First-principles data

* SiC (space group P63mc), 6H polytype, in tension along [2-1-10], other stresses relaxed: r2SCAN d(Si–C) of the most stretched bond at tensile strain ε = 27.5% 2.180 Å, d(Si–C) of the most stretched bond at tensile strain ε = 30% 2.208 Å, d(Si–C) of the most stretched bond at tensile strain ε = 32.5% 2.234 Å, d(Si–C) of the most stretched bond at tensile strain ε = 35% 2.261 Å, d(Si–C) of the most stretched bond at tensile strain ε = 37.5% 2.290 Å